Computed values

* Mg2Ta2FeCoIr2 (P-4m2): r2SCAN site-projected magnetic moment of Ta 0.11 μ_B, site-projected magnetic moment of Fe -1.80 μ_B, site-projected magnetic moment of Co 1.47 μ_B
* orthorhombic ScFeRh$_2$Sb$_2$ (Pmn2$_1$): r2SCAN site-projected magnetic moment of Sc -0.09 μ_B, site-projected magnetic moment of Fe 3.25 μ_B
* MnCaNa2Cl6 (No. 146): r2SCAN+U+rVV10 site-projected magnetic moment of Mn 4.50 μ_B
* monoclinic Cr$_3$Se$_3$S (Cm): r2SCAN site-projected magnetic moment of S -0.11 μ_B
* Na6AgCl8 (Fm-3m): r2SCAN site-projected magnetic moment of Ag 0.37 μ_B
* NbMnGe (I4/mmm): r2SCAN site-projected magnetic moment of Nb -0.07 μ_B, site-projected magnetic moment of Mn 2.68 μ_B, site-projected magnetic moment of Ge -0.05 μ_B
* monoclinic C$_2$H$_8$CoMoN$_2$O$_4$ (P2$_1$/c): r2SCAN+rVV10 site-projected magnetic moment of Co 2.53 μ_B
* Zr6CrBi2 (P-62m): r2SCAN site-projected magnetic moment of Cr 2.72 μ_B
* Tl4Pu3TiS8 (R-3m): r2SCAN+rVV10 site-projected magnetic moment of Pu 4.71 μ_B, site-projected magnetic moment of Ti 0.82 μ_B
* Ag2Cr2VS6 (C2/m): r2SCAN site-projected magnetic moment of Cr 2.65 μ_B, site-projected magnetic moment of V 1.24 μ_B
* trigonal SrAlPuO$_6$ (P-31c): r2SCAN+U site-projected magnetic moment of Pu 1.28 μ_B, site-projected magnetic moment of O -0.08 μ_B
* tetragonal CaLaN (P4/nmm): r2SCAN+rVV10 site-projected magnetic moment of Ca 0.04 μ_B
* AlB2-type uranium diboride: r2SCAN site-projected magnetic moment of U 1.02 μ_B
* triclinic AgCu$_2$Cl$_6$ (P-1): r2SCAN+U+rVV10 site-projected magnetic moment of Ag 0.38 μ_B, site-projected magnetic moment of Cu 0.58 μ_B
* triclinic Na$_4$MnSbO$_6$ (P1): r2SCAN+U site-projected magnetic moment of Mn 3.42 μ_B
* cubic Sr$_2$ScSnO$_6$ (Fm-3m): r2SCAN site-projected magnetic moment of O 0.17 μ_B